Relaxed structures from a DFT study of Al on Si's site next to interstitial Li in SiO2 (P3221)

They can include metastable forms, forms that only their symmetry keeps from distorting, and reference structures, such as a clean host or a free molecule. Many lattices were held, and may come from another functional. Learned potentials proposed many of the starting structures, and made any amorphous part.

A supercell with the defect (1 Al, 1 Li, 96 O and 47 Si atoms, charge -1, net moment 1 μB), relaxed in HSE06:
145
Lattice="-12.2981 4.2602 0 -2.4596 -12.7805 0 7.3788 4.2602 10.8321" pbc="T T T"
Si -6.107 -10.534 0.034
Si -13.465 -6.284 0.006
Si -8.616 -6.182 0.034
Si -6.074 -1.99 0.01
O -7.11 -5.993 0.61
O -9.566 -1.745 0.628
O -11.98 2.474 0.641
O -7.071 2.459 0.647
O -4.635 -10.31 0.671
O -12.027 -5.976 0.668
O -2.171 -6.02 0.67
O -4.628 -1.757 0.674
O -4.659 -6.784 1.07
O -12.011 -2.519 1.13
O -7.107 -2.472 1.15
O -2.146 -2.491 1.134
O -2.163 -11.055 1.172
O -9.528 1.722 1.15
O -4.619 1.72 1.215
O -9.544 -6.58 1.301
Si -6.097 -6.513 1.748
Si -3.619 -10.815 1.808
Si -1.149 -6.528 1.811
Si -3.594 -2.276 1.795
Si -8.565 -2.24 1.794
Si -10.974 1.992 1.805
Si -6.08 1.982 1.825
Si -11.035 -6.417 1.862
O -6.611 -7.886 2.415
O -4.062 -3.694 2.396
O -9.09 -3.614 2.442
O -1.68 -7.905 2.455
O -11.52 -7.822 2.481
O 0.803 -3.624 2.496
O -6.608 0.614 2.483
O -1.678 0.589 2.46
O -5.974 -5.402 2.912
O 1.401 -1.114 2.93
O -3.533 -9.7 2.968
O -1.035 -5.416 2.97
O -11.03 -5.293 3.024
O -3.534 -1.181 2.977
O -8.498 -1.121 2.952
O -6.017 3.126 2.961
Si -7.521 -8.52 3.585
Si -2.621 -8.54 3.602
Si -5.021 -4.277 3.557
Si -0.129 -4.269 3.648
Si -10 -4.21 3.637
Si -7.549 -0.013 3.633
Si -2.618 -0.024 3.616
Si -9.99 4.286 3.609
O -3.609 -7.423 4.206
O -5.909 -3.085 4.151
O -8.445 -7.392 4.256
O -10.858 -3.051 4.331
O -1.109 -3.144 4.262
O -8.474 1.139 4.274
O -3.555 1.113 4.263
O 1.358 1.137 4.282
O -9.03 -4.893 4.725
O -4.119 -4.912 4.734
O -4.105 3.628 4.721
O -1.691 -9.142 4.774
O 0.792 -4.853 4.831
O -6.62 -0.654 4.777
O -1.686 -0.635 4.777
O -9.054 3.65 4.754
Si -8.514 -6.254 5.394
Si -3.612 -6.302 5.37
Si -6.109 -2.061 5.388
Si -1.189 -2.023 5.421
Si -8.546 2.275 5.416
Si -3.622 2.253 5.404
Si 1.297 2.269 5.431
Si 1.365 -6.207 5.515
O -2.125 -6.139 5.94
O -7.059 -6.031 6.044
O -7.092 2.539 6.049
O -4.685 -1.777 6.1
O 0.266 -1.777 6.054
O -2.17 2.486 6.061
O 2.752 2.519 6.07
O -9.497 -1.671 6.153
O -7.172 -2.713 6.385
O -7.071 6.041 6.546
O -4.603 -6.763 6.558
O 0.32 -6.747 6.624
O -2.207 -2.499 6.572
O 2.74 -2.454 6.575
O -4.644 1.793 6.561
O 0.292 1.765 6.587
Si -1.183 -6.572 7.193
Si -6.056 -6.523 7.206
Si -3.653 -2.253 7.242
Si 1.277 -2.229 7.224
Si -6.098 2.03 7.215
Si -1.169 1.983 7.224
Si 3.792 2.056 7.215
Si -8.412 -2.111 7.334
O -1.698 -8 7.776
O -4.138 -3.642 7.887
O -1.688 0.596 7.851
O -6.634 0.666 7.852
O 3.288 0.687 7.889
O -4.113 4.875 7.852
O 0.828 -3.552 7.987
O -8.974 -3.526 7.957
O -1.285 -5.491 8.342
O 1.376 -1.042 8.319
O 3.906 3.188 8.346
O -5.984 -5.423 8.379
O -3.562 -1.127 8.395
O -1.106 3.079 8.406
O -6.013 3.157 8.368
O 3.366 -5.261 8.551
Si -7.551 -0.158 8.911
Si 2.359 -8.453 9.038
Si -5.051 -4.29 9.041
Si -2.635 0.025 9.03
Si 2.341 0.031 9.012
Si -0.139 4.229 8.993
Si -5.069 4.286 9.011
Al -0.37 -4.257 9.064
Li 2.174 -4.068 9.256
O -3.577 1.201 9.607
O -5.995 5.445 9.633
O 1.345 -7.412 9.727
O -5.981 -3.179 9.726
O 3.87 -3.167 9.657
O -1.334 -3.028 9.743
O 1.405 1.14 9.701
O -1.068 5.366 9.654
O 3.279 -0.649 10.134
O -4.119 -4.925 10.189
O 0.774 -4.889 10.245
O -6.644 -0.683 10.158
O 0.807 3.638 10.161
O -4.168 3.67 10.201
O 5.728 3.67 10.208
O -1.731 -0.502 10.255
Si 3.791 -2.026 10.795
Si -3.638 2.276 10.808
Si 6.241 2.281 10.817
Si -1.138 6.476 10.82
